amorphous indium-zinc oxide (1:5 In:Zn), In atom (bonded to 5 O; 3.11 Å from the defect) at an O vacancy (charge +2; the missing O was bonded to 1 In and 3 Zn; nearest metals Zn at 2.4 Å, Zn at 2.5 Å, Zn at 2.7 Å, Zn at 3.1 Å and In at 3.1 Å) / r²SCAN (remark: such values missed their lab check, which had only other elements; a learned potential made the glass; includes a lasting rearrangement of the glass) / quadrupole coupling C_Q of ¹¹⁵In 452 MHz / field-gradient asymmetry η 0.41
amorphous InGaZnO_x (In/Ga/Zn molar ratio 3/1/1), In atom (bonded to 5 O; 3.87 Å from the defect) at interstitial H (charge -1; as H on metal; nearest metals In at 1.9 Å, In at 2.0 Å, Zn at 2.7 Å, Ga at 2.9 Å and In at 3.4 Å) / HSE06 on r²SCAN geometries (remark: such values missed their lab check, which had only other elements; a learned potential made the glass; usually not the lowest form at this charge) / quadrupole coupling C_Q of ¹¹⁵In 262 MHz
amorphous InGaZnO_x (In/Ga/Zn molar ratio 10/1/1), In atom (bonded to 5 O; 3.96 Å from the defect) at an O vacancy holding one H (charge +1; as H on metal; the missing O was bonded to 3 In and 1 Ga; nearest metals Ga at 1.9 Å, In at 2.3 Å, In at 2.5 Å, In at 2.8 Å and In at 3.5 Å) / HSE06 on r²SCAN geometries (remark: such values missed their lab check, which had only other elements; a learned potential made the glass) / quadrupole coupling C_Q of ¹¹⁵In 241 MHz
amorphous indium-gallium oxide (2:1 In:Ga), In atom (bonded to 5 O; 3.15 Å from the defect) at an O vacancy (charge +2; the missing O was bonded to 2 In and 1 Ga; nearest metals In at 2.2 Å, In at 2.2 Å, Ga at 2.9 Å, In at 3.1 Å and Ga at 3.2 Å) / LAK on r²SCAN geometries (remark: such values missed their lab check, which had only other elements; a learned potential made the glass) / quadrupole coupling C_Q of ¹¹⁵In 130 MHz
amorphous In-Zn oxide (In:Zn = 2:1), In atom (bonded to 6 O; 3.71 Å from the defect) at an O vacancy holding one H (charge -1; as H on metal; the missing O was bonded to 2 In and 1 Zn; nearest metals In at 1.4 Å, In at 2.0 Å, Zn at 3.1 Å, Zn at 3.2 Å and In at 3.7 Å) / LAK on r²SCAN geometries (remark: such values missed their lab check, which had only other elements; a learned potential made the glass; metals trap two of the electrons, and in HSE06 such forms are almost never as stable as charge +1; includes a lasting rearrangement of the glass) / quadrupole coupling C_Q of ¹¹⁵In 202 MHz
amorphous InGaZnO_x (In/Ga/Zn molar ratio 4/1/1), In atom (bonded to 6 O; 2.82 Å from the defect) at interstitial H (charge +1; as a hydroxyl; nearest metals Zn at 2.4 Å, Ga at 2.5 Å, In at 2.6 Å, In at 2.8 Å and In at 2.9 Å) / LAK on r²SCAN geometries (remark: such values missed their lab check, which had only other elements; a learned potential made the glass; the sign means little, as η is near 1) / quadrupole coupling C_Q of ¹¹⁵In -142 MHz
amorphous In-Ga oxide (In:Ga = 1:5), In atom (bonded to 5 O; 3.52 Å from the defect) at interstitial H (charge -1; as H on metal; nearest metals Ga at 1.5 Å, Ga at 2.7 Å, Ga at 2.9 Å, In at 3.2 Å and Ga at 3.3 Å) / HSE06 on r²SCAN geometries (remark: such values missed their lab check, which had only other elements; a learned potential made the glass; usually not the lowest form at this charge; includes a lasting rearrangement of the glass) / quadrupole coupling C_Q of ¹¹⁵In -251 MHz
amorphous In-Ga oxide (In:Ga = 1:2), In atom (neighbours O at 2.10, 2.10, 2.14 and 2.16 Å; H at 1.86 Å; nearest metal In at 3.10 Å; 1.86 Å from the defect) at interstitial H (charge -1; as H on metal; nearest metals In at 1.9 Å, In at 2.0 Å, Ga at 3.2 Å, Ga at 3.2 Å and In at 3.5 Å) / HSE06 on r²SCAN geometries (remark: such values missed their lab check, which had only other elements; a learned potential made the glass; usually not the lowest form at this charge; includes a lasting rearrangement of the glass) / quadrupole coupling C_Q of ¹¹⁵In -223 MHz / field-gradient asymmetry η 0.61